[GGA-PBEsol] NiAgCu2In2 (P3m1): volume = 15 A^3/atom
[GGA-PBEsol] Cu₂Fe (P2₁/m, #11) (remark: not the ground state): volume = 11 A^3/atom